a free-standing (100) film of 6 cation layers cut from polar orthorhombic (Pca21) ZrO2, polar axis c, with 1 × (O replaced by NH) on each face per 26 Å² cell
functional: HSE06 on r²SCAN+rVV10 geometries
remark: not checked against measurements; sensitive to the arrangement of H; the k-mesh can miss a band edge
two-surface average ionization energy (IE): 6.27 eV
electron affinity averaged over both surfaces: 2.28 eV
calculated band gap (counting any surface states): 3.99 eV